At the DD-RSH-CAM level, Pd substituting for Cd in wurtzite CdSe in P63mc (1 in 18) shows a net spin magnetic moment per cell of 2 μ_B and a largest single-site spin moment (m_max) of 1.061 μ_B. At the N12 level, neutral Li_i in La3CdAlS7 in P6_3 (24-atom supercell, referenced to the pure elements) (remark: doubtful: it includes the strain energy of another functional's geometry) shows a defect formation enthalpy ΔHf of 0.0 eV. At the DFT (PBEsol) level, the (11-20) surface of RbCoBiCl6 in P312 (13.4 Å thick) (remark: doubtful: the cell isn't fully relaxed) shows an electron affinity χ of 5.2 eV. At the PET-OMAD-S (machine-learned potential) level, Cu2CdGeS3Se in Cm (remark: without LO-TO splitting) shows a highest phonon wavenumber at q = 0 (without LO–TO splitting) of 356 cm^-1. At the HSE06 hybrid DFT level, neutral Sb_i in GaAl3AsSb3 in Amm2 (periodic cell with 32 atoms) shows a calculated widest gap in the density of states around EF of 0.540 eV and a calculated energy of the lowest unoccupied state relative to the highest occupied state of 0.000 eV. According to PET-OMAD-S (machine-learned potential), TiW3 in Fm-3m has a heat of formation of -0.1 eV atom⁻¹. At the HSE06 hybrid DFT level, Cs2RbAsF6 in Fm-3m shows an a-axis lattice constant of 9.509 angstrom, a crystal density of 4.173 g/cm3, a mean nearest-neighbour (NN) spacing of 2.384 angstrom and a shortest interatomic distance of 2.056 angstrom. At the DFT-LDA level, SnTeS4 in C2/m shows an average electron effective mass of 0.48 mₑ. At the PBEsol+DMFT level, a (001)-oriented slab of Ru2Co3 (thickness ≈ 13 Å, indexed as {110} in the underlying cubic cell, Ir substituted for the outermost Ru) shows a largest long-lived d-shell local moment in the paramagnetic state of 0.697 μ_B, a maximum instantaneous local moment of a d shell of 1.610 μ_B and a m*/m_band of 1.831. According to HSE06 hybrid DFT, Mo_Ta in C15 TaCr2 (with 25% molybdenum) has a DOS near EF (about ±0.4 eV) of 0.761 states/eV per atom. According to HSE06 hybrid DFT, La_Sr in SrPdIn4 in P2_1/m (1 of 4 replaced) has a DOS near EF (about ±0.4 eV) of 0.321 states/eV per atom. At the DFT (PBEsol) level, the (11-20) surface of ordered Ba0.75Ca0.25 in P-6m2 (4.2 Å thick) (remark: doubtful: a label or description may not fit the structure that was computed) shows a DOS near EF (about ±0.2 eV) of 1.940 states/eV per atom. At the r2SCAN meta-GGA level, neutral Se_Pt in PtSeTe in P2_1/m (24-atom supercell, referenced to the pure elements) (remark: doubtful: it includes the strain energy of another functional's geometry) shows a defect formation enthalpy ΔHf of 2.0 eV. According to DFT-LDA, HfIrSb in P-42m has a calculated band gap of 0.0 eV. According to DFT (PBEsol), Nb_Fe in L12 Ni3Fe in Pm-3m (1 of 8 replaced) has a DOS near EF (about ±0.4 eV) of 0.863 states/eV per atom, a DOS spin polarization near EF of -49.21 %, a net spin magnetic moment per cell of 33.09 μ_B and a largest single-site spin moment (m_max) of 2.953 μ_B. According to DFT (PBEsol), a (001)-oriented slab of BaSnCuSe3 (≈9-Å-thick layer with the outermost Se substituted by S, indices in the ordered crystal's lattice basis) has a workfunction of 4.7 eV. According to optPBE-vdW, neutral F_i in SnTe in P-3m1 (Te-rich environment, 36 atoms per supercell) (remark: doubtful: it includes the strain energy of another functional's geometry) has a defect formation enthalpy ΔHf of -2.4 eV. According to r2SCAN meta-GGA, the (100) surface of LaRhNiSnAs in P4/nmm (6.4 Å thick) (remark: doubtful: the cell's symmetry or starting geometry may have kept it from a lower structure) has a specific surface energy of 1.1 J/m². At the MS-B86bl level, the (001) surface of SrZrO3 in C2/c (11.1 Å film) shows an ionization potential (IP) of 5.1 eV. At the r2SCAN meta-GGA level, In4GaP2Sb3 in C2 shows a crystal density of 5.306 g/cm3, a mean nearest-neighbour (NN) spacing of 2.663 angstrom and a mean Ga–neighbor distance (4 nearest neighbors) of 2.582 angstrom. According to DFT-LDA, the (010) surface of Ba2PtPd in P21/m (4.6 Å film) (remark: doubtful: it includes the strain energy of another functional's geometry) has a specific surface energy of 0.6 J/m². According to DFT (PBEsol), RhNi2Al3 in P4/mmm has a min. optical phonon freq. at Γ (imag. as negative) of 129.5 cm^-1. At the DFT (PBEsol) level, a neutral O vacancy in Ba2Fe2OS2F2 in I4/mmm (36-atom cell) shows a DOS near EF (about ±0.4 eV) of 0.417 states/eV per atom, a DOS spin polarization near EF of -39.70 %, a net spin magnetic moment per cell of 29.61 μ_B and a largest single-site spin moment (m_max) of 3.217 μ_B. According to DFT-LDA, the (001) surface of Ti3Nb2C4 in C2/m (6.5 Å thick) (remark: doubtful: it includes the strain energy of another functional's geometry) has a specific surface energy of 2.9 J/m².